Simulation summary

## a-SiO₂ with 4.1 OH/nm², reaction O-H* + SiH3(NSi2H6) → O-SiH2(NSi2H6)* + H2 (first ligand exchange), A = 1.45 nm² per surface cell
r2SCAN+rVV10 results
remark: this method missed its lab check on barriers; one patch of a glass that a learned potential made
transition-state energy relative to the adsorbed state: 1.39 eV
ETS − E(separated reactants): 0.70 eV
reverse activation barrier measured from the adsorbed final state: 2.11 eV
Ea,overall incl. desorption (largest energy increase from any state to a later one): 1.39 eV